Simulation summary

the gas-phase protolysis WH2Cp2 + CH3CH2OH → WH2(CH3CH2O)Cp + CpH by transition-state theory with Eckart tunneling on PW6B95-D3(BJ)//ωB97X-D3(BJ) (remark: the same calculation in ωB97M-V missed its lab check on rates; part of the path wasn't followed, so the barrier may be higher) => log₁₀ of the rate coefficient in cm³ molecule⁻¹ s⁻¹ at 100 °C in the high-pressure limit -36.4, log₁₀ of the rate coefficient in cm³ molecule⁻¹ s⁻¹ at 200 °C in the high-pressure limit -32.0, log₁₀ of the rate coefficient in cm³ molecule⁻¹ s⁻¹ at 300 °C in the high-pressure limit -29.1, log₁₀ of the rate coefficient in cm³ molecule⁻¹ s⁻¹ at 400 °C in the high-pressure limit -27.0
Pt(CH$_3$)$_2$(cod) + GeH$_4$ → PtH(GeH$_3$)(CH$_3$)$_2$(cod) (gas phase, oxidative addition), cod: 1,5-cyclooctadiene by transition-state theory with Eckart tunneling on ωB97M-V//ωB97X-D3(BJ) (remark: this method missed its lab check on rates; may be far slower at low pressure) => log₁₀ of the rate coefficient in cm³ molecule⁻¹ s⁻¹ at 100 °C in the high-pressure limit -23.2, log₁₀ of the rate coefficient in cm³ molecule⁻¹ s⁻¹ at 200 °C in the high-pressure limit -21.3, log₁₀ of the rate coefficient in cm³ molecule⁻¹ s⁻¹ at 300 °C in the high-pressure limit -20.1, log₁₀ of the rate coefficient in cm³ molecule⁻¹ s⁻¹ at 400 °C in the high-pressure limit -19.2
the gas-phase insertion MoO2Br2 + SiHCl → MoO2(SiHBrCl)Br by transition-state theory with Eckart tunneling on PW6B95-D3(BJ)//ωB97X-D3(BJ) (remark: the same calculation in ωB97M-V missed its lab check on rates; in ωB97M-V at 300 °C it's limited by collisions, so only an upper bound; overstated, as the saddle lies below the reactants; may be far slower at low pressure) => log₁₀ of the rate coefficient in cm³ molecule⁻¹ s⁻¹ at 100 °C in the high-pressure limit -9.5, log₁₀ of the rate coefficient in cm³ molecule⁻¹ s⁻¹ at 200 °C in the high-pressure limit -9.5, log₁₀ of the rate coefficient in cm³ molecule⁻¹ s⁻¹ at 300 °C in the high-pressure limit -9.4, log₁₀ of the rate coefficient in cm³ molecule⁻¹ s⁻¹ at 400 °C in the high-pressure limit -9.4
gas-phase reaction Mo(MeCp)(CO)2(NO) + SiH(OSiH3)3 → MoH(CO)2(NO) + Si(OSiH3)3(cyclo[C(CH3)CHCHCHCH]), second reactant: a molecular model of a hydride; surface modeled: silica by transition-state theory with Eckart tunneling on PBE0-D3(BJ)//ωB97X-D3(BJ) (remark: not checked against measurements) => log₁₀ of the rate coefficient in cm³ molecule⁻¹ s⁻¹ at 100 °C in the high-pressure limit -49.5, log₁₀ of the rate coefficient in cm³ molecule⁻¹ s⁻¹ at 200 °C in the high-pressure limit -41.6, log₁₀ of the rate coefficient in cm³ molecule⁻¹ s⁻¹ at 300 °C in the high-pressure limit -37.2, log₁₀ of the rate coefficient in cm³ molecule⁻¹ s⁻¹ at 400 °C in the high-pressure limit -34.2
gas-phase addition Mo((CH3)3CN)2Cl2 + CH3OH → Mo((CH3)3CNH)((CH3)3CN)(CH3O)Cl2 by transition-state theory with Eckart tunneling on PW6B95-D3(BJ)//ωB97X-D3(BJ) (remark: not checked against measurements; may be far slower at low pressure) => log₁₀ of the rate coefficient in cm³ molecule⁻¹ s⁻¹ at 100 °C in the high-pressure limit -20.9, log₁₀ of the rate coefficient in cm³ molecule⁻¹ s⁻¹ at 200 °C in the high-pressure limit -19.8, log₁₀ of the rate coefficient in cm³ molecule⁻¹ s⁻¹ at 300 °C in the high-pressure limit -19.0, log₁₀ of the rate coefficient in cm³ molecule⁻¹ s⁻¹ at 400 °C in the high-pressure limit -18.4
gas-phase abstraction Ti(CH3)2Cp2 + H → Ti(CH2)(CH3)Cp2 + H2 by transition-state theory with Eckart tunneling on ωB97M-V//ωB97X-D3(BJ) (remark: not checked against measurements) => log₁₀ of the rate coefficient in cm³ molecule⁻¹ s⁻¹ at 100 °C in the high-pressure limit -13.7, log₁₀ of the rate coefficient in cm³ molecule⁻¹ s⁻¹ at 200 °C in the high-pressure limit -13.1, log₁₀ of the rate coefficient in cm³ molecule⁻¹ s⁻¹ at 300 °C in the high-pressure limit -12.6, log₁₀ of the rate coefficient in cm³ molecule⁻¹ s⁻¹ at 400 °C in the high-pressure limit -12.3
gas-phase reaction GeH$_2$(OH)$_2$ + H$_2$O → GeH(OH)$_3$ + H$_2$ by transition-state theory with Eckart tunneling on PBE0-D3(BJ)//ωB97X-D3(BJ) (remark: the same calculation in ωB97M-V missed its lab check on rates) => log₁₀ of the rate coefficient in cm³ molecule⁻¹ s⁻¹ at 100 °C in the high-pressure limit -33.1, log₁₀ of the rate coefficient in cm³ molecule⁻¹ s⁻¹ at 200 °C in the high-pressure limit -29.1, log₁₀ of the rate coefficient in cm³ molecule⁻¹ s⁻¹ at 300 °C in the high-pressure limit -26.4, log₁₀ of the rate coefficient in cm³ molecule⁻¹ s⁻¹ at 400 °C in the high-pressure limit -24.5
the gas-phase protolysis TiCpCl3 + N2H4 → Ti(NH2NH)CpCl2 + HCl by transition-state theory with Eckart tunneling on PBE0-D3(BJ)//ωB97X-D3(BJ) (remark: the same calculation in ωB97M-V missed its lab check on rates; one step's saddle wasn't found in DFT) => log₁₀ of the rate coefficient in cm³ molecule⁻¹ s⁻¹ at 100 °C in the high-pressure limit -16.7, log₁₀ of the rate coefficient in cm³ molecule⁻¹ s⁻¹ at 200 °C in the high-pressure limit -16.6, log₁₀ of the rate coefficient in cm³ molecule⁻¹ s⁻¹ at 300 °C in the high-pressure limit -16.5, log₁₀ of the rate coefficient in cm³ molecule⁻¹ s⁻¹ at 400 °C in the high-pressure limit -16.4